formula & space group & system & method & remark & result \\
\hline
NaCl-type NaH & - & (110) facet, 3.4 Å film & revPBE+D3 & - & electron affinity χ 1.7 eV \\
ordered BiTa$_{1.5}$Nb$_{0.5}$Ge$_{2}$Sb & I4mm & - & PET-OMat-S (machine-learned potential) & - & B$_{0}$ 121 GPa \\
InGa3P4 & P3m1 & (11-20) surface, 4.0 Å film & HSE06@PBE & - & electron affinity χ 3.5 eV \\
Ge$_{2}$N$_{2}$O & Cmc2$_{1}$ & (010) facet, 11.7 Å film & LDA & doubtful: it includes the strain energy of another functional's geometry & surface energy γ 1.8 J m⁻² \\
CoNi$_{2}$Cu & P4mm & (110) facet, 3.5 Å film & PBE & - & DOS near E$_{F}$ (about ±0.2 eV) 1.483 states/eV per atom; spin polarisation near the Fermi level -77.08 %; largest on-site spin moment 1.880 μ_B \\
MoTaO4 & P-421m & - & LDA & - & atomic volume 11 Å3/atom \\
GaAl$_{2}$N$_{3}$ & P6$_{3}$mc & Ga-site Sn (SnGa), 1 in 8 & PET-MAD-S 1.6 (machine-learned potential) & - & substitution energy E$_{sub}$ 1.7 eV \\
ordered PtSSe$_{0.5}$Te$_{0.5}$ & Pm & Se-site Br (BrSe), 1 in 4 & PBE+D3(BJ) & - & substitution energy E$_{sub}$ 0.7 eV \\